Simulation summary

Crystal, Space group, Case, Method, Remark, Result
clean (0001) facet of Ru, -, "reaction RuO4 → RuO3* + O* at a full inhibitor layer of methanethiol (bound by MeSH → CH3S* + ½ H2; 6.3 per nm²), simulation cell cross-section 1.57 nm²", r²SCAN+rVV10, "an unconfirmed saddle; other bonds change too; the inhibitors move aside, over an unknown barrier", "shorter forming-or-breaking Ru-O distance at the TS 1.95 Å; TS Ru···O distance, longer reacting contact 2.34 Å"
amorphous InGaZnO4 cooled from the melt at 3 K/ps, -, "O atom (bonded to 4 In at 2.09 to 2.39 Å), sample 3, generated by quenching, no defect introduced", r²SCAN with semicore states, such values missed their lab check; a learned potential made the glass, oxygen-17 quadrupolar coupling C_Q 2.42 MHz
Si(100)-2×1 saturated with one NH2 and one H per dimer (NH2 groups aligned on one side of the row), -, "band of the antisymmetric N-H stretch of NH2 bonded to Si (the lower in wavenumber of 2 such; one mode per cell) at the reacting site after the step N-H* + MoO2Cl2 → N-MoO2Cl* + HCl, supercell cross-section 1.2 nm²", DFT (PBEsol), "not checked against measurements; the product may have lower forms; rough, from few k-points", "infrared intensity per cell, sum of the two in-plane polarizations 58 km/mol"
Ni(cyclo[C(CHCH3)CHCHCHCH])(EtCp) adsorbed on Si-terminated NiSi2(111), -, -, rev-vdW-DF2, this method missed its lab check, "ΔE_f (vs. Ni(s), CH4(g), H2(g)) 13.53 eV"
monoclinic hafnium oxide, -, "C incorporated on the O sublattice (C_O), charge +4, on the O site with 3 Hf at 2.04 to 2.14 Å, atom: C with 2 O at 1.31 to 1.33 Å and 2 Hf at 2.38 to 2.62 Å, part of the defect", PBEsol ΔSCF on r²SCAN geometries, "such values missed their lab check; less sure, as charge may have moved towards the hole", ΔE_B(C 1s) relative to C_i (q = +4) -2.91 eV
gaseous RuO2F2⁻, -, "doublet, anion of: difluorodioxoruthenium", r²SCAN-D4//ωB97X-D3(BJ), -, quartet–doublet electronic energy gap (E_Q − E_D) 0.23 eV
surface reaction CCHCCHC_ads → CHCCHC_ads + C_ads over Rh(111), -, -, r²SCAN+rVV10//rev-vdW-DF2, not checked against measurements; the slab's lower magnetic state isn't used, "reaction energy E_rxn, non-interacting separate adsorbates -0.20 eV"
"Cu2O(100) (native Cu oxide model, 5.6 bridging OH/nm²) vs. methylated a-SiO2 (SiOCH model, 2.8 Si-CH3/nm² and 1.4 OH/nm²)", -, "initial uptake of bis(ethylcyclopentadienyl)ruthenium after the inhibitor aniline (100 Pa; a layer with a one-molecule gap in each cell wherever it stays), precursor gas at 10 Pa", transition-state theory on optB88-vdW//r²SCAN+rVV10 (no better than guessing on published processes), "r2SCAN+rVV10 missed its lab check on sticking probabilities; first steps on ideal surfaces, not a film's selectivity; one patch of a glass that a learned potential made; the limits are for a further step that takes 1 s or no time; the slab may have a lower form; this approach missed its lab check on selectivity; uptake on SiOCH is rough; uptake on oxidised Cu is rough", lower limit of log10(uptake rate on oxidized Cu / uptake rate on SiOCH) at 150 °C -1.7; upper limit of the base-10 logarithm of the uptake rate on oxidised copper relative to SiOCH at 150 °C 2.0
wurtzite GaN, P63mc, "interstitial Ti, net spin 1 μB at charge +3 and 2 μB at charge +2", HISS, "one vibration describes it poorly; such barriers missed their lab check, and real ones can be far lower", "electron capture barrier E_b (classical, CCD, initial charge state q = +3) 0.33 eV; activation barrier for capture of an electron at charge +3, Marcus model 0.20 eV; Marcus barrier height for hole trapping at the defect with charge +2 0.30 eV"
the gas-phase dissociative ionization e⁻ + SiHFI2 → SiHI2⁺ + F + 2 e⁻, -, -, r²SCAN-D4//ωB97X-D3(BJ), not checked against measurements, minimum energy thermochemically required for the reaction at 0 K 13.62 eV
H_i near the a-Al2O3/a-InGaZnO4 interface, -, "distance to interface 2 = 0.1 Å, in a-Al2O3, CN(O) = 1 at q = +1, CN(Ga) = 1 at q = -1, E_F - E_VBM(a-InGaZnO4) = 0, μ referenced to H2 molecules", HISS, one site in one model; not checked against measurements, E^f (q = -1) 5.04 eV
NH3 on Ni/Si-terminated NiSi(111), -, -, optB88-vdW//rev-vdW-DF2, the same calculation in rev-vdW-DF2 missed its lab check on binding energies, harmonic Gibbs free energy of adsorption at 10 Pa and 200 °C 0.03 eV; harmonic Gibbs free energy of adsorption at 10 Pa and 300 °C 0.25 eV; harmonic Gibbs free energy of adsorption at 10 Pa and 400 °C 0.47 eV